Task: estimate the DFT (r2SCAN) result for Ta solute at the Σ7(321)[-111] STGB of fcc Rh (Γ = 1/0.81 atoms/nm²) (remark: not checked against measurements; the host has moments that may be an artifact).
Answer: surface binding energy of the solute relative to a substitutional site in bulk Rh, negative for binding, at the most stable site on either fracture surface -0.32 eV